Simulation summary

With DFT-r2SCAN, we obtain for La4In2O (I4/mmm, No. 139) a DOS within ~0.2 eV of E_F of 0.592 states/eV per atom.
Calculations on TiCoSi (P-62m) (-4.5% biaxial strain in the (10-10) plane, other dimensions held) with DFT-r2SCAN yield a DOS within ~0.2 eV of E_F of 0.658 states/eV per atom, a strain energy per atom of 88.30 meV/atom and a direction-averaged in-plane stress σ_ip (positive for tension) of -26.82 GPa.